Q: What does r2SCAN+rVV10 give for the reaction [C6H6N]* + HfCpCl3 → Cl* + [C6H6N]Hf(C5H5)Cl2 (HfCpCl3 = trichloro(cyclopentadienyl)hafnium) at a full inhibitor layer of aniline (bound by aniline + OH* → C6H6N* + H2O; 4.2 per nm²) on amorphous HfO2 with 6.7 OH per nm² (1.19 nm² cell) (remark: one patch of a glass that a learned potential made)?
A: The net Bader charge of the reacting N atom at the TS is -1.31 e and the net Bader charge of the reacting Cl atom at the TS is -0.72 e.